When an H atom (of a hydroxyl; nearest O at 0.968 and 2.52 Å; its O has Zn at 2.04 Å (which has 4 O), Zn at 2.18 Å (5 O), In at 2.24 Å (5 O)) at interstitial H (charge -1; as a hydroxyl; nearest metals Zn at 2.5 Å, In at 2.7 Å, Zn at 2.7 Å, Ga at 3.0 Å and Zn at 3.2 Å) in a-InGaZnO4 (low density, 5.24 g/cc) is calculated with LAK on r²SCAN geometries (remark: such values missed their lab check, which had only other elements; a learned potential made the glass; metals trap two of the electrons, and in HSE06 such forms are almost never as stable as charge +1; includes a lasting rearrangement of the glass), the ²H C_Q is 0.302 MHz and the EFG asymmetry parameter η is 0.02.